Calculated properties

Q: What does HISS give for an N dangling bond (backed by two Ga and one Al) with O in place of the N near the interface of Si3N4 on the polar faces of Al0.25Ga0.75N (1.1 Å into the Al0.25Ga0.75N from interface 2, the N face, (000-1), of Al0.25Ga0.75N against Si3N4) (remark: one site in one model; shallow levels aren't counted)?
A: The defect charge q stable over the whole Al₀.₂₅Ga₀.₇₅N bandgap is 0.00 e.